First-principles data

Formula & System & Theory & Remark & Total electron-impact ionization cross section at 50 eV [Å²] & Total electron-impact ionization cross section at 70 eV [Å²] & Total electron-impact ionization cross section at 100 eV [Å²] & Total electron-impact ionization cross section at 200 eV [Å²] & Total electron-impact ionization cross section at 500 eV [Å²] & Total electron-impact ionization cross section at 1000 eV [Å²] \\
\hline
gaseous Nb(NMe2)3 & name: tris(dimethylamido)niobium & binary-encounter-Bethe (BEB) theory on G0W0 levels//ωB97X-D3(BJ) & not checked against measurements & 32.5 & 33.8 & 32.5 & 25.5 & 14.8 & 8.95 \\
gaseous Co(CO)2(NO)(thf) & name: dicarbonyl(nitrosyl)(tetrahydrofuran)cobalt & binary-encounter-Bethe (BEB) theory on G0W0 levels//ωB97X-D3(BJ) & not checked against measurements; spin-contaminated & 23.0 & 25.4 & 25.8 & 22.1 & 13.9 & 8.70 \\
gaseous GeMe2I & name: iododimethylgermanium & binary-encounter-Bethe (BEB) theory on G0W0 levels//ωB97X-D3(BJ) & not checked against measurements & 16.0 & 16.0 & 14.8 & 11.0 & 6.09 & 3.61 \\
gaseous Ni(CO)2(N2) & name: dicarbonyl(dinitrogen)nickel & binary-encounter-Bethe (BEB) theory on G0W0 levels//ωB97X-D3(BJ) & not checked against measurements & 11.4 & 12.9 & 13.4 & 12.1 & 8.05 & 5.17 \\